| formula | symmetry | case | theory | remark | result |
|---|---|---|---|---|---|
| clean Ru(0001) | - | reaction Ta(NMe2)5 → Ta(NMe2)4* + NMe2* (dissociative adsorption), 1.01 nm² cell | rev-vdW-DF2//r2SCAN+rVV10 | not checked against measurements; other bonds change too | energy change on going from the separated reactants to the product -1.84 eV |
| gas-phase dissociative electron attachment e⁻ + SiH3(vinyl) → SiH2(vinyl) + H⁻ | - | - | B2GP-PLYP-D3(BJ)//ωB97X-D3(BJ) | not checked against measurements | thermochemical onset at 0 K 3.25 eV |
| H-saturated Si(100)-2×1 (two H per dimer, one on each Si) | - | band of the scissor of CH2 bonded to C and Si (one mode per cell) at the reacting site after the step Si-H* + Si(nPr)(OMe)3 → Si-Si(nPr)(OMe)2* + MeOH, 1.2 nm² cell | rev-vdW-DF2 | the product may have lower forms | harmonic frequency ω 1388 cm-1 |
| Sc7Cl10 | C2/m, no. 12 | - | optB88-vdW//rev-vdW-DF2 | not checked against measurements; has imaginary modes; open d shells are described poorly without a U | ΔG_f(200 °C) from Sc(s) and Cl2(g, 1 bar), harmonic approximation -1.712 eV/atom; ΔG_f(300 °C) from Sc(s) and Cl2(g, 1 bar), harmonic approximation -1.665 eV/atom; ΔG_f(400 °C) from Sc(s) and Cl2(g, 1 bar), harmonic approximation -1.618 eV/atom |
| O at the bcc Mo Σ5(001) twist boundary | - | 1.01 solute atoms per nm² | PBEsol | the same calculation in r2SCAN missed its lab check | ΔE_seg of the lowest-energy segregation site vs. the most stable bulk Mo site (negative = favourable) -2.57 eV |
| substitutional N on the O site in amorphous Ga-Zn-O (Ga:Zn = 2:1) | - | at an O site originally bonded to Ga at 1.87 Å, Ga at 1.90 Å, Ga at 1.94 Å | HSE06 | a learned potential made the glass; not checked against measurements, and a related check on crystals missed; the RPA puts such levels lower in energy; one site in one model | (+/-) level's depth below the conduction band minimum 1.79 eV |
| aqueous cleavage of the Si-O bond of Si(OH)3-OAl(OH)3⁻ (a cluster model of a silicate of Al) by water (helped by H3PO4) | - | 3 further explicit waters, etchant at 1 mol/L, associative path | r2SCAN-D4/SMD//B3LYP-D4 | this method missed its lab check; the change with temperature is unreliable; the metal has fewer neighbors than in many solids, so may react far more easily than its film; the metal may hold too few waters; forms with a further bridge, which can be much lower, were left out | log₁₀(k_TST/s⁻¹) per bond (80 °C, [etchant] = 1 M) 1.2; log₁₀(k_TST/s⁻¹) per bond (160 °C, [etchant] = 1 M) 1.9 |
| gaseous CFBr2I | - | name: dibromofluoroiodomethane | B2GP-PLYP-D3(BJ)//ωB97X-D3(BJ) | not checked against measurements | electron affinity (vertical) 0.74 eV; adiabatic electron affinity (AEA) 1.69 eV; vertical detachment energy of the anion 2.65 eV |
| InGaZnO4 in a low-density amorphous state at 5.24 g/cm³ | - | O atom (bonded to 2 In and 2 Zn; 3.37 Å from the defect) at an O vacancy holding two H (charge +2; as one H on metal and a hydroxyl; the missing O was bonded to 1 In, 1 Ga and 1 Zn; nearest metals Ga at 1.6 Å, Zn at 2.0 Å, Zn at 3.0 Å, In at 3.0 Å and In at 3.6 Å) | HSE06 on r2SCAN geometries | such values missed their lab check; a learned potential made the glass | ¹⁷O quadrupole coupling constant (C_Q) -3.34 MHz |
| TiAl3-type TaNi3 | - | (111) top surface, current along [1-10], single crystal with fully diffuse surfaces | r2SCAN + a Boltzmann size-effect model | not checked against measurements; its bulk resistivity comes from a calculation that missed its lab check | electrical resistivity at T = 295 K for a square cross-section interconnect line with 5 nm width 38.6 uOhm cm; electrical resistivity at T = 295 K for a square cross-section interconnect line with 10 nm width 23.5 uOhm cm; electrical resistivity at T = 295 K for a square cross-section interconnect line with 20 nm width 15.9 uOhm cm |
| amorphous 2:2:1 indium-gallium-zinc oxide | - | O atom (bonded to 1 In, 1 Ga and 1 Zn at 1.84 to 2.17 Å), defect-free, quenched sample 3 | LAK on r2SCAN geometries | such values missed their lab check; a learned potential made the glass; the sign means little, as η is near 1 | ¹⁷O quadrupole coupling constant (C_Q) 3.45 MHz |
| amorphous 3:1:1 indium-gallium-zinc oxide | - | Zn atom (bonded to 4 O; 2.50 Å from the defect) at interstitial H (charge -1; as H on metal; nearest metals Zn at 1.7 Å, In at 1.9 Å, Zn at 2.5 Å, Ga at 3.0 Å and In at 3.1 Å) | r2SCAN | such values missed their lab check; a learned potential made the glass; usually not the lowest form at this charge | ⁶⁷Zn NMR quadrupolar coupling parameter C_Q -17.9 MHz; quadrupole asymmetry parameter η 0.48 |
| the reaction SiBr* → Br* + Si* on W(110) | - | - | rev-vdW-DF2 | this method missed its lab check; the saddle is mainly another motion than the bond's breaking | barrier height from the adsorbed reactant to the transition state 0.28 eV |
| half-Heusler CaAuBi | - | r2SCAN structure | HSE06 | without dispersion, so weakly bound layers or chains may lie too far apart; its Fermi surface is small, so slight doping could change this greatly | ρ₀ × λ, isotropic constant electron mean free path 184 ×10⁻¹⁶ Ω m² |
| clean W(110) vs. a-Si3N4, σ(NH2) = 4.3 nm⁻², σ(NH) = 4.3 nm⁻² | - | initial uptake of HfCl4 after the inhibitor 2,2,6,6-tetramethyl-3,5-heptanedione (enol) (100 Pa; a layer with a one-molecule gap in each cell wherever it stays), precursor at 10 Pa | transition-state theory on r2SCAN+rVV10 (no better than guessing on published processes) | this method missed its lab check on sticking probabilities; first steps on ideal surfaces, not a film's selectivity; one patch of a glass that a learned potential made; the slab has a lower form; this approach missed its lab check on selectivity; uptake on Si3N4 may be too high; uptake on W(110) may be too high | decadic logarithm of the uptake rate ratio r(W(110))/r(Si3N4) at 150 °C 0.0; decadic logarithm of the uptake rate ratio r(W(110))/r(Si3N4) at 250 °C 0.0; decadic logarithm of the uptake rate ratio r(W(110))/r(Si3N4) at 350 °C 0.0 |
| reaction Mo(N(CH3)2)* + H* → Mo* + HN(CH3)2* on Si-terminated tetragonal MoSi2(112) | - | - | harmonic transition-state theory on rev-vdW-DF2 | this method missed its lab check on barriers; the saddle is only one stage's, and another may be higher; DFT didn't follow the whole path | log10 of the site-normalized forward rate constant in s⁻¹ at unit coverages, 200 °C -3.2; log10 of the site-normalized forward rate constant in s⁻¹ at unit coverages, 300 °C -0.2; log10 of the site-normalized forward rate constant in s⁻¹ at unit coverages, 400 °C 1.9; log10 k_b (s⁻¹ per site, unit coverages) at 300 °C 6.6 |
| surface reaction SiCl3OCH3_ads → CH3O_ads + SiCl3_ads on TaSi2(10-12), Si termination | - | - | harmonic transition-state theory on rev-vdW-DF2 | this method missed its lab check on barriers; DFT didn't follow the whole path | log₁₀ of the forward rate constant k_f (s⁻¹) at 200 °C 6.6; log₁₀ of the forward rate constant k_f (s⁻¹) at 300 °C 7.4; log₁₀ of the forward rate constant k_f (s⁻¹) at 400 °C 7.9; log10 k_b (s⁻¹ per site, unit coverages) at 300 °C 0.9; log10 γ at 300 °C, γ = reaction probability per gas-surface collision -5.5 |
| the gas-phase dissociation CF3CF2CHF2 → CF3CF2CHF + F | - | parent molecule: 1,1,1,2,2,3,3-heptafluoropropane | B2GP-PLYP-D3(BJ)//ωB97X-D3(BJ) | not checked against measurements | D_0 4.88 eV |
| low quartz (SiO2) | - | S substituting for O, net spin 0 μB at charge +2 and 1 μB at charge +1 | r2SCAN | it has rearranged away from the named sites; the same atoms are lower as another defect; one charge would lose its carrier to a band | generalised configuration coordinate offset ΔQ between the +2 and +1 charge states 8.61 amu^½ Å; largest single-atom relaxation between charge states +2 and +1 0.74 Å |
| t-HfO2:Er (P42/nmc) with 12.5% Er on the cation sublattice and 3.12% charge-compensating V_O on the O sublattice | - | stress-free, one quasi-random Hf28Er4O62 cell | PBEsol | the same calculation in r2SCAN+rVV10 missed its lab check; the tetragonal cell is distorted, and is tetragonal only on average | orientationally averaged static dielectric constant, clamped cell 29.9; lowest principal low-frequency permittivity at constant strain, electronic plus ionic 28.1; intermediate principal low-frequency dielectric constant at constant strain, ionic plus electronic 30.1; maximum principal value of the clamped static dielectric tensor (constant strain) 31.6 |
| amorphous HfO2 with 6.7×10¹⁴ OH/cm² | - | dicarbonyl(cyclopentadienyl)(ethyl)ruthenium adsorbed, 1.19 nm² cell | ωB97M-V//r2SCAN+rVV10 | not checked against measurements; one patch of a glass that a learned potential made | molecular ΔE_ads (negative for binding) -1.10 eV |
| HfTe3 | P21/m | r2SCAN structure, axes b < a < c | LAK + Boltzmann transport with a constant mean free path | not checked against measurements; without dispersion, so weakly bound layers or chains may lie too far apart | orbital contribution to the transverse MR ratio (3-axis avg., B·λ = 100 T·nm) 1.7 %; orbital contribution to the transverse MR ratio (3-axis avg., B·λ = 1000 T·nm) 42 %; orbital LMR at B × MFP = 100 T nm (mean of three axes) 0.83 %; orbital LMR at B × MFP = 1000 T nm (mean of three axes) 14 % |
| reaction H2* → 2 H* on Al-terminated θ-CuAl2(001) | - | - | r2SCAN+rVV10//rev-vdW-DF2 | the same calculation in rev-vdW-DF2 missed its lab check | barrier height from the adsorbed reactant to the transition state 0.56 eV; E_a,app (from the gas-phase reactant) 0.51 eV |
| the aqueous conversion of [Cu(C2H3O3)(H2O)4]⁺ (octahedral, doublet, ligand bound by 1 alcohol OH and 1 carboxyl O, protonated at coordinated alcohol O) to [Cu(C2H3O3)(H2O)5]⁺ (octahedral, doublet, ligand bound by 1 carboxyl O, protonated at alcohol O) | - | balanced by liquid water; ligand, in any protonation state: glycolate | ωB97M-V/SMD//B3LYP-D4 with 12 explicit outer waters and a learned potential's vibrations | not checked against measurements; unsure by about 10 kJ/mol | ΔG° at 25 °C 24.0 kJ/mol |
| GeSi3 | P-4m2, no. 115 | Mn substituting for Ge, an ordered alloy | HSE06 | this method missed its lab check on levels | ZPL (h⁺ capture at q = -1) 0.54 eV; Franck–Condon shift for hole capture at charge -1 0.12 eV; average vibrational quantum for hole capture by a center of charge -1 30 meV; lower bound to the Huang-Rhys S factor for hole capture at a centre in charge state -1 4.0; classical nonradiative hole-trapping barrier (defect charge -1 before capture) 0.36 eV; emission peak energy for radiative hole capture in charge state -1 0.42 eV |
| HfI4 adsorbed on a free monolayer of MoS2 | - | coverage 0.72 per nm², intact | r2SCAN+rVV10 | - | net QTAIM charge of the adsorbate 0.05 e; shift in the local vacuum level above the surface upon adsorption -0.06 eV |
| β-Si3N4(0001) with 6.0 × 10¹⁴ OH/cm² and 6.0 × 10¹⁴ NH/cm² | - | etch step (*N)2(*NH)SiF + HF(g) + HF(g) → (*N)(*NH)SiF2 + *NH + HF(g) (HF breaking the Si-N back bond (to *N), with a second HF as the proton's relay), 1.50 nm² cell | HSE06-D3(BJ)//r2SCAN+rVV10 | one edge is a state of the slab's back; the surface is metastable, as it has a lower form | theoretical electronic band gap of the thin slab prior to the step, with surface states included 4.99 eV; slab HOMO energy vs. vacuum before the reaction step -7.22 eV; position of the slab's lowest empty level prior to reaction, with the vacuum level set to zero -2.22 eV; theoretical E_LUMO − E_HOMO of the reacted thin slab (surface states counted, any gas product removed) 5.02 eV; vacuum-aligned highest occupied level of the product slab, free of gaseous products -7.22 eV; position of the slab's lowest empty electronic level after the step and loss of any gaseous product (vacuum level set to zero) -2.20 eV |
| zinc-blende AlP | F-43m | - | RPBE//rev-vdW-DF2 | not checked against measurements; has imaginary modes | enthalpy of formation (from solid Al and black phosphorus) -0.65 eV/atom |
| gaseous In(OH)⁻ | - | doublet, anion of: hydroxoindium | ωB97X-D3(BJ) | more diffuse functions might bind the anion more | harm. freq. (mode 1/3, ascending) 446 cm-1; harm. freq. (mode 2/3, ascending) 615 cm-1; harm. freq. (mode 3/3, ascending) 3887 cm-1 |
| splitting of gaseous SiF⁻ into a neutral silicon atom and a singly charged fluorine anion | - | - | ωB97M-V//ωB97X-D3(BJ) | not checked against measurements | D(0 K) 3.54 eV |
| the gas-phase reaction Zr(NMe2)3(NEt2) → ZrH(NMe2)3 + EtN=CHMe | - | - | transition-state theory on CCSD(T)//PBE0-D3(BJ) | not checked against measurements; the saddle lies below the separated products | log10 k∞ (s⁻¹) at 200 °C -4.5; log10 k∞ (s⁻¹) at 300 °C -1.5; log10 k∞ (s⁻¹) at 400 °C 0.7 |
| perovskite cell of 8 SrHfO3 units with 1 of its strontium atoms replaced by magnesium | - | stress-free, space group Pm, pseudocubic axes a ≤ b ≤ c | PBEsol | not checked against measurements | cell length a 4.056 Å; b 4.058 Å; c 4.060 Å; cell volume divided by the number of formula units 66.82 Å^3; average bond angle at the anions bridging octahedra 154.3 °; maximum angular distortion of the unit cell from 90° 0.9 ° |